DFT results

Crystal; Symmetry; Case; Method; Remark; Result
3C-CSi; -; silicon monovacancy neighboring a hydrogen interstitial defect (V_Si–Hᵢ), 3C polytype, charge -1, spin 1, about C3v symmetry, nucleus: C with 1 H at 1.10 Å and 3 Si at 1.86 Å, 3.31 Å from the atom with the most spin; r2SCAN on HSE06 geometries; -; net spin on the atom (in its Voronoi cell) 0.006 electrons
m-HfO₂; -; aluminum substitutional on hafnium neighboring a hydrogen interstitial defect (Al_Hf–Hᵢ), charge +1, spin 1/2, about C1 symmetry, nucleus: Hf with 7 O at 2.01 to 2.29 Å, 2.13 Å from the atom with the most spin; DD-PBE0 on HSE06 geometries; a lower, rearranged state exists; net spin on the atom (in its Voronoi cell) -0.013 electrons
diamond cubic Si; -; gold substitutional neighboring a boron substitutional (AuSi–BSi), charge +1, spin 1/2, about C3v symmetry, nucleus: Si with 4 Si at 2.35 to 2.38 Å, 7.92 Å from the atom with the most spin, mean of 3 alike; DD-PBE0 on HSE06 geometries; sensitive to the k-mesh; net spin on the atom (in its Voronoi cell) 0.009 electrons
α-quartz O₂Si; -; zirconium substitutional on silicon (ZrSi), charge -1, spin 1/2, about C2 symmetry, nucleus: Si with 4 O at 1.58 to 1.63 Å, 3.21 Å from the atom with the most spin, mean of 2 alike; r2SCAN on HSE06 geometries; a lower, rearranged state exists; net spin on the atom (in its Voronoi cell) 0.007 electrons
beta-Si3N4; P63/m; Au on Si's site, charge -2, spin 1/2, about C1 symmetry, nucleus: Si with 4 N at 1.67 to 1.75 Å, 3.14 Å from the atom with the most spin; DD-PBE0 on HSE06 geometries; -; net spin on the atom (in its Voronoi cell) 0.012 electrons
sinoite (N₂OSi₂); -; fluorine substitutional on oxygen neighboring a hydrogen interstitial defect (F_O–Hᵢ), charge -1, spin 1/2, about Cs symmetry, nucleus: Si with 1 O at 1.64 Å and 3 N at 1.72 to 1.73 Å, 3.07 Å from the atom with the most spin, mean of 2 alike; HSE06 hybrid DFT; this charge is never the stable one; "net spin on the atom (in its Voronoi cell) 0.009 electrons; net s spin on the atom (in its PAW sphere) 0.002 electrons; net p spin on the atom (in its PAW sphere) 0.003 electrons; net d spin on the atom (in its PAW sphere) 0.001 electrons"